Within rev-vdW-DF2, the reaction SiH₂I₂* → SiHI₂* + H* on Ni-terminated δ-Ni₂Si(100) (axes b < a < c) precovered with 2.9 PF₃ per nm² (slab cell with a surface area of 1.05 nm²) (remark: this method missed its lab check on clean surfaces' barriers; the layer rearranges into a higher form than its reference, and a lower one may exist; a pose with a barely broken bond is lower; an adsorbate has partly split; an adsorbed state may be short-lived; it may split as it lands) is found to have an intrinsic activation energy of the surface step, from the adsorbed reactant of 0.09 eV. RuO(CH₂CHCHCH₂)* dissociation to Ru(CH₂CHCHCH₂)* + O* on O/Ru(10-15) with an initial coverage of 8.9 O atoms/nm² (slab cell with a surface area of 1.35 nm²) was studied in optB88-vdW//rev-vdW-DF2 (remark: the same calculation in rev-vdW-DF2 missed its lab check on clean surfaces' barriers; the layer rearranges into a higher form than its reference, and a lower one may exist; the search may have missed a lower arrangement of the layer), where its intrinsic activation energy of the surface step, from the adsorbed reactant equals 1.24 eV and its E_TS − E(separately adsorbed products) equals 1.35 eV. Within RPBE//rev-vdW-DF2, the reaction CH3CH2I* → CH3CHI* + H* on Rh(111) precovered with 3.0 CH2CHCH2 per nm² (1.01 nm² cell) (remark: the barrier may be too high, as the path starts above the reactants' lowest state; the reactant is unbound in this method, so this means little) is found to have an intrinsic activation energy of the surface step, from the adsorbed reactant of 1.45 eV. the reaction Ni(acac)2* → Ni(acac)* + acac* on Ni/Si-terminated NiSi(111) precovered with 2.6 Si per nm² (1.54 nm² cell, acac: acetylacetonate) was studied in rev-vdW-DF2 (remark: this method missed its lab check on clean surfaces' barriers; DFT didn't follow the whole path), where its intrinsic activation energy of the surface step, from the adsorbed reactant equals 0.05 eV and its apparent activation barrier, referenced to the gas-phase reactant equals -1.64 eV.